DFT results

gamma-P3N5, under biaxial strain of +2.4% in the (001) plane, other dimensions fixed by PBEsol+D3(BJ) → m_e* 0.74 mₑ
TiZrBa2O6 (No. 99), (001)-plane biaxial strain: -3.6% by PBEsol → m_e* 0.70 mₑ
ScAl3N4 (Cm), on the lattice of GaAl3N4 by LDA → m_e* 1.08 mₑ
Cd2CaP2 (No. 164), under 1.5 GPa by PBE+D3 → m_e* 0.13 mₑ
Sn2SiGeO8 (No. 47), +1% axial strain in the [100] direction by r²SCAN+D3(BJ) → m_e* 0.25 mₑ
Al2BiLaO6 (No. 121) by WC → m_e* 0.30 mₑ
Ga5PAs4 (R3m), +1% biaxial strain in the (0001) plane by PBEsol → m_e* 0.04 mₑ
Cd6S5Se (No. 156), (10-10)-plane biaxial strain: -0.8% by GLLB-SC → m_e* 0.16 mₑ
GaScN2 (No. 156), constrained to the ScAlN2 lattice by r²SCAN → m_e* 0.23 mₑ
HfZrSr2O6 (No. 25) by PBEsol → m_e* 0.57 mₑ
WSnO5 (No. 6) by PBE → m_e* 0.58 mₑ
ZrSc2SrO6 (No. 123) by PBEsol → m_e* 0.76 mₑ
Ge3Hf3N8 (No. 174) by PBEsol → m_e* 0.33 mₑ
SbSeI (No. 62), -0.5% axial strain in the [100] direction by PBEsol+D3(BJ) → m_e* 0.24 mₑ
monoclinic WNiO4, under biaxial strain of +1.5% in the (001) plane, other dimensions fixed by r²SCAN → m_e* 1.09 mₑ
LaSb3O8 (No. 8), constrained to the LaBi3O8 lattice by PBEsol → m_e* 1.44 mₑ
NbTaAg2O6 (No. 146), under 6 GPa by GLLB-SC → m_e* 0.68 mₑ
NbBiLi2O6 (No. 146) by PBE → m_e* 0.78 mₑ
Nb2O5 (No. 11) by optB88-vdW (remark: doubtful) → m_e* 1.01 mₑ; vs expt.: Nb2O5 (α): electron mass = 4 m_e (oxygen-deficient, n-type, Seebeck effect)
Bi3AgNa2S6 (No. 12), under biaxial strain of +1% in the (001) plane, other dimensions fixed by r²SCAN → m_e* 0.26 mₑ
K2Si2O5 (No. 88), (110)-plane biaxial strain: -1% by PBE+D3 → m_e* 0.51 mₑ
Ge3SiO8 (P2/m) by PBEsol → m_e* 0.28 mₑ
1:2 ordered perovskite Ta2ZnBa3O9 by PBEsol → m_e* 0.79 mₑ
InPS4 (I-4), +1% uniaxial strain along [100] by LDA → m_e* 0.41 mₑ